DFT results

wurtzite GaN in P63mc, Mn on Ga's site next to Si on Ga's site, charge 0, spin 5/2, about Cs symmetry, nucleus: Ga with 4 N at 1.91 to 1.96 Å, 3.2 Å from the atom with the most spin, mean of 2 alike by r2SCAN on HSE06 geometries (remark: the isotropic part lacks core polarization; in a test radical the isotropic part was over 25% off the all-electron value) → gallium-69 contact hyperfine constant 9.70 MHz, axial hyperfine coupling constant b of ⁶⁹Ga (with A∥ = a + 2b) 0.57 MHz
monoclinic gallium sesquioxide, zirconium–calcium defect pair (ZrGa–CaGa), charge +1, spin 1/2, on the Ga site with 6 O at a mean 2.00 Å and the Ga site with 6 O at a mean 2.00 Å, about C1 symmetry, nucleus: Ga with 6 O at 1.94 to 2.08 Å, 4.35 Å from the atom with the most spin by r2SCAN on HSE06 geometries (remark: the isotropic part lacks core polarization; in a test radical the isotropic part was over 25% off the all-electron value) → gallium-69 contact hyperfine constant -15.2 MHz, axial hyperfine coupling constant b of ⁶⁹Ga (with A∥ = a + 2b) 0.86 MHz